First-principles data

## Ag₃Hf–Al₂O₃ interface
r²SCAN results
remark: a learned potential made the glass; this method failed a lab check: effective work function on HfO₂
metal gate effective work function: 3.93 eV

## orthorhombic Cu₃Sn (001) on cubic SrMg (100)
r²SCAN+rVV10 results
interface separation energy: 2.08 J/m²
shortest nearest-neighbor distance across the interface: 2.57 Å
Φ(Cu₃Sn) − Φ(SrMg): 1.24 eV

## cubic SrTe (100) on trigonal La₂O₃ (0001)
r²SCAN+rVV10 with HSE06 band edges results
hole barrier from SrTe into La₂O₃: 1.94 eV
electron barrier from La₂O₃ into SrTe: -1.13 eV

## trigonal MgAl₂C₂ (0001) on cubic Si (111)
r²SCAN+rVV10 with HSE06 band edges results
hole barrier from MgAl₂C₂ into Si: -0.259 eV
electron barrier from Si into MgAl₂C₂: 1.15 eV